HfSiO4 (I41/amd), Al on Si's site next to B on Si's site, in its lowest form at each charge by hybrid DFT (HSE06) (remark: not checked against measurements) → (0/-) acceptor level above the valence band 1.34 eV, linear pressure coefficient of ε(0/-1) − E_VBM -26 meV/GPa, pressure derivative of the (0/-1) level depth below the conduction-band minimum 51 meV/GPa
baddeleyite (ZrO₂), fluorine-chlorine pair (Fᵢ–Cl_{O}), charge +1, spin 1/2, on the O site with 3 Zr at a mean 2.09 Å, about C1 symmetry, nucleus: O with 3 Zr at 2.04 to 2.14 Å, 2.57 Å from the atom with the most spin by r2SCAN on HSE06 geometries (remark: this charge is never the stable one) → ¹⁷O quadrupolar coupling constant CQ -0.72 MHz, spin density integrated over the atom's Voronoi cell 0.025 electrons
HF₂⁻ attack on a SiF₃-N(CH₃)SiH₃ cluster representing SiCN with Si–N bond rupture in aqueous medium, extra explicit waters: 3, etchant: 1 M, mechanism: associative by PBE0-D3(BJ)/SMD//B3LYP-D4 (remark: this method missed its lab check) → Gibbs energy of the third reaction intermediate (adduct) minus the summed Gibbs energies of the individual reactants at 25 °C -45.9 kJ mol⁻¹, G_rel of TS4 (Si-N scission, H transfer, T = 25 °C, isolated reactants as zero) -24.4 kJ mol⁻¹, Gibbs free energy of the product complex relative to the separated reactants at 25 °C -59.6 kJ mol⁻¹
clean Rh(111) surface, band of the C-C stretch of CH3 bonded to C (2 modes per cell) at the reacting site after the step ZnEt2 → ZnEt* + Et*, 1.0 nm² supercell by r2SCAN+rVV10 (remark: such values missed their lab check in r2SCAN+rVV10; the product may have lower forms) → harmonic wave number of the lowest-energy mode in the band 1003 cm-1, highest harmonic frequency in the band 1015 cm-1
the reaction CH2CNH* → CH2CN* + H* on Al-terminated NiAl(100) by r2SCAN+rVV10//rev-vdW-DF2 (remark: not checked against measurements) → reaction energy for separately adsorbed reactants and products -0.20 eV
interstitial Ca in amorphous La₂Si₂O₇, charge q = +2, average of all cells by DFT (r2SCAN) (remark: not checked against measurements; a learned potential made the glass) → migration barrier over 10 Å from the lowest-energy site 2.29 eV
Ti₂N (P4₂/mnm, no. 136), interstitial sulfur, S pushes one N aside and takes its lattice position, H₂S/H₂ atmosphere at 1 bar of each gas, barring compound formation by r2SCAN+rVV10 on rescaled r2SCAN geometries (remark: not checked against measurements; the lowest interstitial has a host atom off its site, which may take a high barrier to reach; in the undisturbed crystal it would dissolve less, bind to vacancies more strongly and perhaps move faster; beyond the dilute limit, so only a formal value) → common logarithm of the equilibrium S-to-host atom ratio in solid solution at 100 °C -0.7, common logarithm of the equilibrium S-to-host atom ratio in solid solution at 400 °C -1.5, common logarithm of the equilibrium S-to-host atom ratio in solid solution at 800 °C -1.8
β-phase ZrF₄(100) with a single added ZrF₄ unit, ligand transfer F* + Sn(acac)2 → acac* + SnF(acac), which hands acac to the added Zr atom (originally bonded to 6 F), surface unit cell of 1.54 nm² by rev-vdW-DF2//r2SCAN+rVV10 (remark: not checked against measurements; crowded by its periodic images) → adsorption energy E_ads prior to reaction, with negative values for exothermic adsorption -1.57 eV
AlI3 adsorbed on Al/Rh-terminated RhAl(110) precovered with 3.0 CH2CHCH2 per nm², 1.01 nm² cell by r2SCAN+rVV10//rev-vdW-DF2 (remark: the same calculation in rev-vdW-DF2 missed its lab check on clean surfaces) → adsorption energy (negative values indicate binding) -2.65 eV
GaN(101̄0) with 1 ML OH atop surface Ga and 1 ML H atop surface N (one per site), band of the symmetric Ga-N stretch of NH bonded to three Ga (7 modes per cell), 1.0 nm² supercell by rev-vdW-DF2 → d_avg of the bonds involved in the stretching mode 1.950 Å
beta-Si₃N₄, hafnium-germanium pair (Hf_{Si}–Ge_{Si}), total magnetic moment 1 μB for q = -1 and 0 μB for q = -2, metastable configuration at q = -2 by HISS (remark: one charge is never the lowest (negative U)) → generalised configuration coordinate offset ΔQ between the -1 and -2 charge states 2.23 amu^½ Å, largest atomic displacement between the -1 and -2 charge states 0.23 Å
MoF₆ adsorbed on Si₀.₅Ge₀.₅(100) with OH on the Si and H on the Ge of each dimer, on alternate sides of the row, molecular adsorption, coverage 0.82 nm⁻² by r2SCAN+rVV10 (remark: not checked against measurements; the gap nearly closes, so it's sensitive to the cell and method; one random arrangement of the alloy; at best metastable, as a reacted form is lower in r2SCAN+rVV10) → E_ads (negative for stable adsorption) -0.96 eV